{"formula": "gaseous SiMeF3", "case": "name: trifluoro(methyl)silane", "xc": "binary-encounter-Bethe (BEB) theory on G0W0 levels//ωB97X-D3(BJ)", "remark": "not checked against measurements", "electron-impact TICS at 15 eV [Å²]": 0.0876, "electron-impact TICS at 20 eV [Å²]": 1.29, "electron-impact TICS at 30 eV [Å²]": 4.04, "electron-impact TICS at 50 eV [Å²]": 6.90, "electron-impact TICS at 70 eV [Å²]": 7.99, "electron-impact TICS at 100 eV [Å²]": 8.38}
{"formula": "gaseous AlHF2", "case": "name: difluorohydridoaluminium", "xc": "binary-encounter-Bethe (BEB) theory on G0W0 levels//ωB97X-D3(BJ)", "remark": "not checked against measurements", "electron-impact TICS at 15 eV [Å²]": 0.114, "electron-impact TICS at 20 eV [Å²]": 1.04, "electron-impact TICS at 30 eV [Å²]": 2.70, "electron-impact TICS at 50 eV [Å²]": 4.30, "electron-impact TICS at 70 eV [Å²]": 4.88, "electron-impact TICS at 100 eV [Å²]": 5.06}
{"formula": "gaseous IrO4", "case": "name: iridium tetroxide", "xc": "binary-encounter-Bethe (BEB) theory on Hartree-Fock orbitals with an ωB97M-V threshold", "remark": "not checked against measurements; its ionization threshold is unsure", "electron-impact TICS at 15 eV [Å²]": 0.229}
{"formula": "gaseous CF3OCHF2", "case": "name: difluoromethyl trifluoromethyl ether", "xc": "binary-encounter-Bethe (BEB) theory on G0W0 levels//ωB97X-D3(BJ)", "remark": "not checked against measurements", "electron-impact TICS at 15 eV [Å²]": 0.0411, "electron-impact TICS at 20 eV [Å²]": 1.01, "electron-impact TICS at 30 eV [Å²]": 4.00, "electron-impact TICS at 50 eV [Å²]": 7.67, "electron-impact TICS at 70 eV [Å²]": 9.34, "electron-impact TICS at 100 eV [Å²]": 10.2}
{"formula": "gaseous n-C3F7OCH3", "case": "name: heptafluoropropyl methyl ether", "xc": "binary-encounter-Bethe (BEB) theory on G0W0 levels//ωB97X-D3(BJ)", "remark": "not checked against measurements", "electron-impact TICS at 15 eV [Å²]": 0.227, "electron-impact TICS at 20 eV [Å²]": 2.07, "electron-impact TICS at 30 eV [Å²]": 7.05, "electron-impact TICS at 50 eV [Å²]": 12.9, "electron-impact TICS at 70 eV [Å²]": 15.4, "electron-impact TICS at 100 eV [Å²]": 16.5}